Computed values

[LDA on r2SCAN+rVV10 geometries] free-standing ZrO₂ slab (parent phase: tetragonal P42/nmc, orientation: (101), cation layers: 6), 3.6 × 3.6 × 5.2 Å cell setting, bare surfaces, 1 Zr replaced by Sr in the 2nd cation layer and 1 O removed from the slab per 45 Å² cell (remark: not checked against measurements): dopant formation energy with rock-salt SrO as source and monoclinic ZrO₂ as sink = -0.595 eV per Sr, change in the vacuum level difference across the slab relative to the undoped slab (surface closer to the dopants minus surface farther away) = -0.79 eV